Computed values

Formula	Space group	System	Theory	Remark	²⁹Si a_iso [MHz]	Axial component b of the ²⁹Si hyperfine tensor (A∥ = a + 2b) [MHz]
4H-SiC	P6_3mc	O incorporated on the C sublattice neighboring As incorporated on the Si sublattice, 4H polytype, charge +2, spin 1/2, on the hexagonal site of C and the quasi-cubic site of Si, about Cs symmetry, nucleus: Si with 4 C at 1.86 to 1.89 Å, 2.97 Å from the atom with the most spin, mean of 2 alike	r2SCAN on HSE06 geometries	the isotropic part lacks core polarization	-31.2	-3.37